K₈Mg₈IrBi₇ in P4mm | r2SCAN+rVV10 | density: 4.68 g/cm³ | energy above competing phases: 92 meV/atom | cohesive energy: 2.46 eV/atom
YCuMgS₃ in Pnma | r²SCAN | density: 4.14 g/cm³ | energy above competing phases: 53 meV/atom | cohesive energy: 4.67 eV/atom